| Compound | Space group | System | Functional | Remark | Result | measured |
|---|---|---|---|---|---|---|
| Sr2IrCuO6 | I4/m | Mn substituting for Cu, 1 in 5 | hybrid DFT (HSE06) | not the ground state | density of states within about 0.4 eV of the Fermi level 0.077 states/eV per atom; spin polarisation near the Fermi level -99.94 %; net spin moment of the cell 22 μB; largest spin moment on one atom 3.418 μB | - |
| LuNiIn2 | No. 63 | - | hybrid DFT (HSE06) | - | bulk modulus 90 GPa | - |
| Sn2Ge8Se5STe4 | Amm2 | - | hybrid DFT (HSE06) | doubtful: it includes the strain energy of another functional's geometry | energy of mixing from SnGe4Se3Te2 and SnGe4S3Te2 in the I4mm structure -1.523 meV/atom | - |
| MnSn4Te5 | I4 | - | MACE-MPA-0 (machine-learned potential) | - | bulk modulus 35 GPa | - |
| CdZn3Se2Te2 | No. 160 | neutral Te_Cd, vs. pure elements, 32 atoms/cell | DFT (r2SCAN) | - | defect formation energy 3.04 eV | - |
| rhombohedral perovskite LaAlO3 | - | - | PBE0 | - | computed widest gap near the Fermi level 6.266 eV; computed gap between filled and empty levels 6.266 eV | band gap = 5.6 eV (perovskite) |
| Co2NiPd5 | P2/m | - | MACE-MPA-0 (machine-learned potential) | - | transverse speed of sound in a polycrystal 2.549 km/s; elastic Debye temperature 352.8 K | - |
| post-perovskite MgSiO3 | - | Pb_Si, 1 in every 6 substituted | PET-OMat-S (machine-learned potential) | - | substitution energy 6.97 eV | - |
| KNaGdTaO5 | No. 129 | - | DFT (r2SCAN) | - | computed widest gap near the Fermi level 3.729 eV; computed gap between filled and empty levels 3.729 eV | - |
| Ag2HgSiS4 | No. 31 | Au_Hg, 1 in every 4 substituted | hybrid DFT (HSE06) | - | computed widest gap near the Fermi level 1.725 eV; computed gap between filled and empty levels 0.000 eV | - |
| DyAgPb | No. 186 | - | hybrid DFT (HSE06) | - | net moment 1.68 μB/atom | - |
| RbMnI3 | No. 2 | Br_I (4-fold site), 1 in every 18 substituted | r2SCAN+rVV10 | - | net spin moment of the cell 0.000 μB; largest spin moment on one atom 4.483 μB | - |